Simulation summary

- BaSnO3 perovskite, (111) film at 0% biaxial strain, space group Pm-3m, pseudocubic axes a ≤ b ≤ c, single domain at 0 K and fixed strain: r2SCAN+rVV10 with PBEsol's Born charges and ε∞ (remark: not checked against measurements) permittivity between fields of ±1 MV/cm (normal to the film) 18.4, polarization induced by 1 MV/cm (normal to the film) 1.54 μC/cm², energy density stored at 1 MV/cm (normal to the film) 0.77 J/cm³
- perovskite (SrTiO3)_4 containing 3 substitutional Ba at Sr positions, lowest arrangement found, (001) film at 0% biaxial strain, space group Pm, pseudocubic axes a ≤ b, single domain at 0 K and fixed strain: DFT (LDA) (remark: the same calculation in r2SCAN+rVV10 missed its lab check; for one orientation of the dopants; seems to include a switch that may be irreversible; the cell is polar, so this may be a frozen ferroelectric's response; omits the quantum motion that keeps real SrTiO3 non-polar) permittivity between fields of ±1 MV/cm (normal to the film) 250, polarization induced by 1 MV/cm (normal to the film, in the stiffer sense) 8.12 μC/cm², energy density stored at 1 MV/cm (normal to the film, in the stiffer sense) 3.48 J/cm³
- Ruddlesden-Popper Sr3Ti2O7 with 1 Al and 1 Nb substituting for Ti per 2 formula units, lowest arrangement found, stress-free, space group Amm2, the ideal Ruddlesden-Popper cell's axes a ≤ b, single domain at 0 K and fixed strain: r2SCAN+rVV10 with PBEsol's Born charges and ε∞ (remark: this method missed its lab check) permittivity between fields of ±1 MV/cm (along b) 53.5, polarization induced by 1 MV/cm (along b) 4.64 μC/cm², energy density stored at 1 MV/cm (along b) 2.24 J/cm³
- anatase TiO2, (101) film at -1% biaxial strain, space group C2/m, the ideal anatase cell's axes, single domain at 0 K and fixed strain: r2SCAN+rVV10 with PBEsol's Born charges and ε∞ (remark: this method missed its lab check) permittivity between fields of ±1 MV/cm (normal to the film) 58.3, polarization induced by 1 MV/cm (normal to the film) 5.07 μC/cm², energy density stored at 1 MV/cm (normal to the film) 2.52 J/cm³